## ZrW₂S₂Se₄ (#5)
rVV10 results
average W-site bond length (6 nearest neighbors): 2.565 Å

## WP₄ (tungsten phosphide) (#12)
r2SCAN meta-GGA results
average W-site bond length (6 nearest neighbors): 2.425 Å